Calculated properties

When a rhombohedral molybdenum disulfide (0001)/strontium bismuth tantalate (110) stack is calculated with r2SCAN+rVV10, the work of separation (WoS) is 0.33 J/m^2, the shortest interatomic distance across the interface is 2.81 Å and the potential step due to the interface dipole is -0.11 eV.
We ran r2SCAN+rVV10 on Pnma GeSe(100) on R-3 CaPtF6(10-11) and found that its work of separation (WoS) is 0.30 J/m^2, its shortest interatomic distance across the interface is 2.74 Å and its potential step due to the interface dipole is -0.33 eV.
When P63/mcm Hf5Si3(0001) on P-3m1 CaZn2P2(0001) is calculated with r2SCAN+rVV10 (remark: this method failed a lab check: work of separation), the work of separation (WoS) is 2.31 J/m^2.
We ran r2SCAN+rVV10 on CuPd(110) on Ni2B(112) (CuAl2 structure) and found that its interfacial cleavage energy is 3.83 J/m^2, its adhesion energy W$_{ad}$ (capped at twice the metal's surface energy) is 3.83 J/m^2, its wetting angle θ is 16 degrees and its interfacial spacing d is 1.54 Å.
When C2/m NbSb2(20-1) on P21 HfZrO4(001) [ferroelectric hafnia (100)] is calculated with r2SCAN+rVV10 (remark: this method failed a lab check: work of separation), the work of separation (WoS) is 0.86 J/m^2.
We ran r2SCAN+rVV10 on a ZrIr$_3$(110)/tantalum(110) stack and found that its work of separation (WoS) is 6.05 J/m^2, its shortest interatomic distance across the interface is 2.51 Å and its ΔΦ (ZrIr$_3$ relative to Ta) is -0.22 eV.
We ran r2SCAN+rVV10 on a holmium(10-10)/zinc hexafluorostannate (01-12) stack (remark: this method failed a lab check: work of separation) and found that its work of separation (WoS) is 7.63 J/m^2.
We ran r2SCAN+rVV10 on a Nb$_3$Si$_2$(110)/aluminum tetraoxycarbide (110) stack (remark: this method failed a lab check: work of separation) and found that its work of separation (WoS) is 1.66 J/m^2.
We ran r2SCAN+rVV10 on a tetragonal germanium dioxide (100)/magnesium pyrovanadate (001) stack and found that its work of separation (WoS) is 1.00 J/m^2, its shortest interatomic distance across the interface is 1.82 Å and its potential step due to the interface dipole is 1.34 eV.
We ran r2SCAN+rVV10 on CoSb$_2$O$_3$Br$_2$ in bilayer form and found that its reversible work of separation per unit interface area is 0.254 J/m^2, its shear stiffness is 10.5 GPa/nm and its van der Waals gap (nucleus to nucleus) is 2.049 Å.
When a SmSI(0001)/titanium dioxide (101) (P4$_2$/mnm) stack is calculated with r2SCAN+rVV10, the work of separation (WoS) is 0.21 J/m^2, the shortest interatomic distance across the interface is 3.25 Å and the potential step due to the interface dipole is -0.11 eV.
We ran r2SCAN+rVV10 on a tetragonal molybdenum dioxide (101)/magnesium fluoride (110) stack (remark: this method failed a lab check: work of separation) and found that its work of separation (WoS) is 1.08 J/m^2.
When a lanthanum bismuthide (100)/tetrapalladium sulfide (001) stack is calculated with r2SCAN+rVV10, the work of separation (WoS) is 2.29 J/m^2, the shortest interatomic distance across the interface is 2.54 Å and the ΔΦ (LaBi relative to Pd$_4$S) is -0.96 eV.
When a nickel disilicide (110)/boron phosphide (110) stack is calculated with r2SCAN+rVV10 (remark: this method failed a lab check: work of separation), the work of separation (WoS) is 2.39 J/m^2.
When palladium silicide (10−11) covered by nickel(001) is calculated with r2SCAN+rVV10 (remark: this method failed its lab check), the interfacial cleavage energy is 3.37 J/m^2, the adhesion energy W$_{ad}$ (capped at twice the metal's surface energy) is 3.37 J/m^2 and the wetting angle θ is 81 degrees.
When an aluminum(110)/scandium oxide (110) stack is calculated with r2SCAN+rVV10 (remark: this method failed a lab check: work of separation), the work of separation (WoS) is 1.29 J/m^2.